Computed values

* tetragonal Tb$_2$ThAl$_6$ (space group I4$_1$/amd), H$_{i}$: DFT (r2SCAN) (remark: 4f moments left out) binding energy of an extra hydrogen atom to the host lattice -0.18 eV, lattice volume expansion due to a single hydrogen interstitial 3.0 Å³, change in the cell's net magnetic moment due to a single hydrogen interstitial 0.00 Bohr magnetons
* orthorhombic BaAcAl$_6$ (space group Pmm2), H$_{i}$: DFT (r2SCAN) binding energy of an extra hydrogen atom to the host lattice 0.59 eV, lattice volume expansion due to a single hydrogen interstitial -1.3 Å³, change in the cell's net magnetic moment due to a single hydrogen interstitial 0.00 Bohr magnetons
* Ni2Si2Sm (space group I4/mmm, tetragonal), interstitial hydrogen: DFT (r2SCAN) (remark: 4f moments left out) binding energy of an extra hydrogen atom to the host lattice -0.22 eV, lattice volume expansion due to a single hydrogen interstitial 2.3 Å³, change in the cell's net magnetic moment due to a single hydrogen interstitial 0.00 Bohr magnetons
* tetragonal PaIr$_2$Si$_2$ (space group I4/mmm), H$_{i}$: DFT (r2SCAN) binding energy of an extra hydrogen atom to the host lattice -0.65 eV, lattice volume expansion due to a single hydrogen interstitial 1.9 Å³, change in the cell's net magnetic moment due to a single hydrogen interstitial 0.00 Bohr magnetons
* Al6La2Sm (space group P6/mmm, hexagonal), interstitial hydrogen: DFT (r2SCAN) (remark: 4f moments left out) binding energy of an extra hydrogen atom to the host lattice 0.49 eV, lattice volume expansion due to a single hydrogen interstitial -1.3 Å³, change in the cell's net magnetic moment due to a single hydrogen interstitial 0.00 Bohr magnetons
* orthorhombic TiW$_2$B$_4$ (space group Pmma), H$_{i}$: DFT (r2SCAN) binding energy of an extra hydrogen atom to the host lattice -1.59 eV, lattice volume expansion due to a single hydrogen interstitial 1.9 Å³, change in the cell's net magnetic moment due to a single hydrogen interstitial 0.00 Bohr magnetons
* hexagonal ScMg$_3$ (space group P6$_3$/mmc), H$_{i}$: DFT (r2SCAN) binding energy of an extra hydrogen atom to the host lattice 0.60 eV, lattice volume expansion due to a single hydrogen interstitial 2.5 Å³, change in the cell's net magnetic moment due to a single hydrogen interstitial 0.00 Bohr magnetons
* PtGe2 (space group Pnnm), interstitial H: DFT (r2SCAN) binding energy of an extra hydrogen atom to the host lattice -0.40 eV, lattice volume expansion due to a single hydrogen interstitial 9.0 Å³, change in the cell's net magnetic moment due to a single hydrogen interstitial 0.00 Bohr magnetons
* ScMg2 (space group P4/nmm), interstitial H: DFT (r2SCAN) binding energy of an extra hydrogen atom to the host lattice 1.10 eV, lattice volume expansion due to a single hydrogen interstitial 2.0 Å³, change in the cell's net magnetic moment due to a single hydrogen interstitial -0.77 Bohr magnetons
* tetragonal LuPd$_2$Si$_2$ (space group I4/mmm), H$_{i}$: DFT (r2SCAN) binding energy of an extra hydrogen atom to the host lattice -0.64 eV, lattice volume expansion due to a single hydrogen interstitial 3.0 Å³, change in the cell's net magnetic moment due to a single hydrogen interstitial 0.00 Bohr magnetons
* YAl2Ge2 (space group P-3m1), interstitial H: DFT (r2SCAN) binding energy of an extra hydrogen atom to the host lattice -0.30 eV, lattice volume expansion due to a single hydrogen interstitial 3.8 Å³, change in the cell's net magnetic moment due to a single hydrogen interstitial 0.00 Bohr magnetons
* orthorhombic ScPtB$_4$ (space group Cmmm), H$_{i}$: DFT (r2SCAN) binding energy of an extra hydrogen atom to the host lattice -0.85 eV, lattice volume expansion due to a single hydrogen interstitial 4.0 Å³, change in the cell's net magnetic moment due to a single hydrogen interstitial 0.00 Bohr magnetons
* tetragonal LaRh$_4$B$_4$ (space group P4$_2$/n), H$_{i}$: DFT (r2SCAN) binding energy of an extra hydrogen atom to the host lattice -0.59 eV, lattice volume expansion due to a single hydrogen interstitial 2.7 Å³, change in the cell's net magnetic moment due to a single hydrogen interstitial 0.00 Bohr magnetons
* tetragonal yttrium platinum borocarbide (space group I4/mmm), H$_{i}$: DFT (r2SCAN) binding energy of an extra hydrogen atom to the host lattice -1.18 eV, lattice volume expansion due to a single hydrogen interstitial 3.1 Å³, change in the cell's net magnetic moment due to a single hydrogen interstitial 0.00 Bohr magnetons
* cubic CaPd$_3$ (space group Pm$\bar{3}$m), H$_{i}$: DFT (r2SCAN) binding energy of an extra hydrogen atom to the host lattice 0.57 eV, lattice volume expansion due to a single hydrogen interstitial 2.6 Å³, change in the cell's net magnetic moment due to a single hydrogen interstitial 0.00 Bohr magnetons
* tetragonal Tb$_5$Ni$_2$Bi (space group I4/mcm), H$_{i}$: DFT (r2SCAN) (remark: 4f moments left out) binding energy of an extra hydrogen atom to the host lattice 1.12 eV, lattice volume expansion due to a single hydrogen interstitial 1.8 Å³, change in the cell's net magnetic moment due to a single hydrogen interstitial 0.00 Bohr magnetons
* trigonal DyAl$_2$Si$_2$ (space group P$\bar{3}$m1), H$_{i}$: DFT (r2SCAN) (remark: 4f moments left out) binding energy of an extra hydrogen atom to the host lattice -0.43 eV, lattice volume expansion due to a single hydrogen interstitial 2.6 Å³, change in the cell's net magnetic moment due to a single hydrogen interstitial 0.00 Bohr magnetons
* cubic Ca$_6$Cu$_{16}$Al$_7$ (space group Fm$\bar{3}$m), H$_{i}$: DFT (r2SCAN) binding energy of an extra hydrogen atom to the host lattice 1.20 eV, lattice volume expansion due to a single hydrogen interstitial -6.3 Å³
* orthorhombic PrSmThAl$_4$ (space group Pmmn), H$_{i}$: DFT (r2SCAN) (remark: 4f moments left out) binding energy of an extra hydrogen atom to the host lattice 0.84 eV, lattice volume expansion due to a single hydrogen interstitial -1.6 Å³, change in the cell's net magnetic moment due to a single hydrogen interstitial -1.1 Bohr magnetons